single O adatom on the Pd(100) surface / PBEsol / distance to the nearest Pd atom (at the easiest hop's saddle) 1.89 Å / height above the clean surface's outermost atom (at the easiest hop's saddle) 1.31 Å / Bader charge (at the easiest hop's saddle) -0.65 e / magnitude of its Hirshfeld spin moment (at the easiest hop's saddle) 0.00 μB